DFT results

crystal  space group  functional  result
LaTeF  P6₃/mmc, hexagonal  HSE06 + spin-orbit coupling  intrinsic conductivity per unit relaxation time (σ/τ) at T = 900 K 0.00074 ×10¹⁸ per Ω m s
FeOSe  P2₁/c, monoclinic  r2SCAN  vibrational free energy F_vib at T = 50 K 38 meV per atom; vibrational free energy F_vib at T = 100 K 36 meV per atom; vibrational free energy F_vib at T = 200 K 20 meV per atom; vibrational free energy F_vib at T = 298 K -5 meV per atom; vibrational free energy F_vib at T = 600 K -125 meV per atom; vibrational free energy F_vib at T = 1000 K -343 meV per atom